Simulation summary

At the r²SCAN level, Ra2LaPaO6 (Fm-3m, #225) shows a volume per atom of 18.8 Å³/atom.
According to r²SCAN, TlScSb2O8 (Cmmm, #65) has an electron effective mass m_e* along the c direction of 0.26 m_0, an electron effective mass along [100] of 0.29 m_0 and an electron effective mass m_e* along the b direction of 0.37 m_0.